Computed values

formula; symmetry; case; theory; remark; result
In0.5Ga0.5As(110) with an overlayer of Al2O3; -; "As atom (bonded to 1 Si at 2.42 Å, 1 Ga at 2.48 Å and 1 In at 2.67 Å; bonded to the added Si; 0.5 Å into the In0.5Ga0.5As from the interface) at a Ga dangling bond (backed by three As) with Si in place of the Ga (charge +1; spin moment 1 μB; 1.0 Å into the In0.5Ga0.5As from the interface) in a stack"; PBEsol ΔSCF on HSE06 geometries; "atoms' shifts narrowly missed their lab check; one small model of the interface; the alloy is an ordered stand-in"; "initial-state component of the As 3d binding-energy shift, referenced to the average peak position inside the pristine In0.5Ga0.5As 0.27 eV; As 3d core-level shift due to final-state screening, measured from the interior average of the In0.5Ga0.5As with the defect absent -0.01 eV"
transfer of one hydrogen atom from CH3CH2I* to the surface, leaving CH3CHI*, on Ir(111) initially covered with 1.9 EtCp groups/nm²; -; A = 1.61 nm²; harmonic transition-state theory on optB88-vdW//rev-vdW-DF2; "the same calculation in rev-vdW-DF2 missed its lab check on clean surfaces' barriers; may be too fast, as any rise to the separated fragments isn't counted; a reactant or product has no intact minimum"; "log10 of the forward rate constant in s⁻¹ at 200 °C 1.5; log10 of the forward rate constant in s⁻¹ at 300 °C 3.4; log10 of the forward rate constant in s⁻¹ at 400 °C 4.8"
cubic diamond (C); -; pair made of aluminum on a lattice site and beryllium on a lattice site, charge +1, spin 1, about C3v symmetry, nucleus: C with 3 C at 1.50 to 1.52 Å and 1 Al at 1.96 Å, with the most spin, mean of 3 alike; HSE06; -; "A_iso(¹³C) 36.6 MHz; ¹³C anisotropic hyperfine parameter b (A∥ = a + 2b) 19.1 MHz; spin density integrated over the atom's Voronoi cell 0.327 electrons; s-projected spin magnetization within the atom's PAW sphere 0.017 electrons; integrated p spin density inside the atomic PAW sphere 0.208 electrons"
Nb_2 cluster on a 1T-PtSe2 monolayer; -; lowest-energy structure lying parallel to the surface; r²SCAN+rVV10; "the program warned about an electronic state; the flat form isn't level"; "smallest Nb-Nb separation within the cluster 2.15 Å; distance to the nearest surface Se atom 2.51 Å; Q_Bader of the cluster 1.08 e; net Hirshfeld spin moment of the cluster 1.4 Bohr magnetons; energy to detach the cluster from the support with its shape held frozen (positive if bound) 3.36 eV"
Ba,W-codoped polar orthorhombic HfO2 (Pca2₁) with 6.25% Ba and 6.25% W on the cation sites; -; fully relaxed, single Hf28Ba2W2O64 SQS; r²SCAN+rVV10; "not checked against measurements; uncertain, as one strain is very soft"; "Hill-averaged bulk modulus 186 GPa; arithmetic mean of the Voigt and Reuss shear moduli 96 GPa"
aqueous oxidation of the Ge-Si bond of Ge(OH)2-Si on an edge of a ten-atom cage cut from silicon and capped with H, as on a (100) face, with Si elsewhere (a cluster model of SiGe) by peracetic acid; -; reactants plus 3 explicit H2O, etchant conc. 1 M, multistep oxidative route; r²SCAN-D4/SMD//B3LYP-D4; "this method missed its lab check; the change with temperature is unreliable; ωB97M-V's barriers for Ge and SiGe are far above those from measured etch rates"; log10 k (Eyring, per bond, k in s⁻¹, 80 °C, 1 M etchant) -1.5
HfO2(-111) (monoclinic, clean surface); -; "N atom (in C4H12NSi; bonded to 2 C and Si, and to Hf of the surface) of the adsorbed product of the step SiH2(NEt2)2 → SiH2(NEt2)* + NEt2*, adsorption density 0.76 nm⁻²"; HSE06 ΔSCF on r²SCAN+rVV10 geometries; "its lab check passed, but had no case like this; the product may have lower forms"; EB(N 1s) (adsorbate-free surface E_vac = 0, calibrated to one experimental line) 404.43 eV
α-Al2O3; -; pair made of fluorine incorporated on the oxygen sublattice and the hydrogen interstitial, total spin moment of 0 μB in the +2 charge state and 1 μB in the +1 charge state, with a metastable structure in the +2 charge state; HISS; "one charge is never the lowest (negative U); the pair isn't bound at some charges"; "offset ΔQ of the potential energy curve minima for charge states +2 and +1 2.31 amu^½ Å; largest single-atom relaxation between charge states +2 and +1 0.99 Å"
Ag-doped m-Hf0.5Zr0.5O2 (P21/c), 6.25 cat% Ag, with 4.69% compensating O vacancies; -; fully relaxed, single Hf15Zr15Ag2O61 SQS; HSE06 on r²SCAN+rVV10 geometries; not checked against measurements; calculated E_gap (counting any defect levels) 3.86 eV
In-Zn-O in the amorphous phase (In:Zn at. ratio 2:1); -; "O atom (bonded to 4 In; 3.71 Å from the defect) at an O vacancy holding one H (charge +1; as H on metal; the missing O was bonded to 2 In and 2 Zn; nearest metals Zn at 1.8 Å, Zn at 2.0 Å, In at 2.1 Å, In at 3.0 Å and In at 3.7 Å)"; r2SCAN; "not checked against measurements; a learned potential made the glass; includes a lasting rearrangement of the glass; without the cell's charged background, about 0.2 eV higher per unit of positive charge; with the core hole its sign may differ"; "initial-state O 1s binding energy relative to the average for oxygen in the defect-free film -0.19 eV; initial-state O 1s core-level binding energy shift relative to the same atom in the defect-free structure 0.05 eV"
monoclinic (P21/c) ZrO2 with Zn on 3.12% of the cation sites and compensating vacancies on 1.56% of the O sites; -; clamped to the polar phase's (001) plane at -2% biaxial strain, in its own lowest orientation, one quasi-random Zr31ZnO63 cell; HSE06 on r²SCAN+rVV10 geometries; not checked against measurements; "energy of the highest filled state with respect to the polar Pca2_1 film's, with the anions as the alignment reference -0.09 eV; conduction band minimum relative to that of the polar Pca21 film (aligned at the anions) 0.09 eV"
grain boundary diffusion of Ni along the Σ5 (310)[001] symmetric tilt grain boundary in fcc Rh; -; -; RPBE; the same calculation in r2SCAN missed its lab check; total activation energy for diffusion along [001] 1.31 eV
amorphous InGaZnO4 with 6.9 OH per nm²; -; band of the O-H stretch of weakly hydrogen-bonded OH bonded to Ga (one mode per cell) at the reacting site before the step O-SiH2(NHtBu)* + H2O → O-SiH2(OH)* + tBuNH2 (earlier: SiH2(NHtBu)2 binds at O-H and loses NHtBu as tBuNH2), 1.2 nm² cell; rev-vdW-DF2; "such values missed their lab check in r2SCAN+rVV10; one small patch, and a learned potential made the glass"; harmonic vibrational wavenumber ν̃ 3683 cm-1
In-Ga-O in the amorphous phase (In:Ga at. ratio 2:1); -; "In atom (with a share of the trapped electrons; neighbours O at 2.07, 2.12 and 2.22 Å; nearest metal In at 2.86 Å; 3.28 Å from the defect) at interstitial H (charge -1; as a hydroxyl; nearest metals In at 2.6 Å, In at 2.6 Å, In at 2.8 Å, In at 2.9 Å and In at 3.3 Å)"; HSE06 on r²SCAN geometries; "such values missed their lab check, which had only other elements; a learned potential made the glass; metals trap two of the electrons, and in HSE06 such forms are almost never as stable as charge +1"; "¹¹⁵In NMR quadrupolar coupling parameter C_Q 245 MHz; quadrupolar asymmetry parameter ηQ 0.80"
polar orthorhombic (Pca21) Hf0.5Zr0.5O2 with uncompensated vacancies on 1.56% of the O sites; -; clamped to the polar phase's (111) plane at 0% biaxial strain, in its own lowest orientation, one quasi-random Hf16Zr16O63 cell; r²SCAN+rVV10; not checked against measurements; "shortest lattice parameter of the pseudocubic cell 5.042 Å; intermediate pseudocubic lattice parameter 5.055 Å; longest cell edge in the pseudocubic setting 5.249 Å"
CuAl2; I4/mcm; Mn-C pair (Mn on Cu's site and interstitial C), θ phase structure, 96-site supercell, 2.15 Å apart, sharing 2 host neighbours, C beside 4 Al; RPBE on rescaled r²SCAN geometries; "not checked against measurements; the functionals find different magnetic states"; E_bind (> 0 attractive, < 0 repulsive) 0.336 eV